Simulation summary

When dissociative electron ionisation of isolated MoO2(OH)2 (products: MoO2(OH), OH⁺, 2 e⁻) is calculated with r²SCAN-D4//ωB97X-D3(BJ) (remark: not checked against measurements), the thermochemical threshold at 0 K is 17.68 eV.
We ran CCSD(T)//ωB97X-D3(BJ) on dissociative ionization of gaseous SnH3(NH2) into SnH2(NH2) + H⁺ + 2 e⁻ by electron impact (remark: not checked against measurements) and found that its thermochemical threshold at 0 K is 16.72 eV.
When the gas-phase dissociative ionization e⁻ + CoCl2(OH) → CoCl(OH) + Cl⁺ + 2 e⁻ is calculated with ωB97M-V//ωB97X-D3(BJ) (remark: not checked against measurements), the thermochemical threshold at 0 K is 14.83 eV.
When the gas-phase electron-impact dissociative ionization Ga(OH2) + e⁻ → Ga⁺ + H2O + 2e⁻ is calculated with r²SCAN-D4//ωB97X-D3(BJ) (remark: not checked against measurements), the thermochemical threshold at 0 K is 6.40 eV.
We ran B2GP-PLYP-D3(BJ)//ωB97X-D3(BJ) on electron-impact dissociative attachment of SiH2Br2 gas forming SiHBr2 and H⁻ (remark: not checked against measurements) and found that its thermochemical threshold at 0 K is 3.19 eV.
When the gas-phase dissociative ionization e⁻ + SnEt2Cl → SnEtCl + C2H5⁺ + 2 e⁻ is calculated with PBE0-D3(BJ)//ωB97X-D3(BJ) (remark: not checked against measurements), the thermochemical threshold at 0 K is 9.42 eV.
When the electron-impact fragmentation of WF5Cl gas into the cation WF5⁺ and the atomic anion Cl⁻ is calculated with B2GP-PLYP-D3(BJ)//ωB97X-D3(BJ) (remark: not checked against measurements), the thermochemical threshold at 0 K is 8.81 eV.
We ran B2GP-PLYP-D3(BJ)//ωB97X-D3(BJ) on electron-impact dissociative attachment of SiHClI2 gas forming SiHI2 and Cl⁻ (remark: not checked against measurements) and found that its thermochemical threshold at 0 K is 0.88 eV.
When dissociative ionization of gaseous CHFClI into CHFCl + I⁺ + 2 e⁻ by electron impact is calculated with ωB97M-V//ωB97X-D3(BJ), the thermochemical threshold at 0 K is 12.33 eV.
When the gas-phase dissociative ionization e⁻ + SiMe2(SH) → SiMe(SH)⁺ + CH3 + 2 e⁻ is calculated with r²SCAN-D4//ωB97X-D3(BJ) (remark: not checked against measurements), the thermochemical threshold at 0 K is 10.26 eV.
When the gas-phase ion-pair formation e⁻ + GaMe3(OMe2) → GaMe2(OMe2)⁺ + CH3⁻ + e⁻ is calculated with ωB97M-V//ωB97X-D3(BJ) (remark: not checked against measurements), the thermochemical threshold at 0 K is 8.13 eV.
When OH⁻ formation from gaseous SnH2(OH)2 by electron-induced ion-pair dissociation, leaving SnH2(OH)⁺ is calculated with PBE0-D3(BJ)//ωB97X-D3(BJ) (remark: not checked against measurements), the thermochemical threshold at 0 K is 9.71 eV.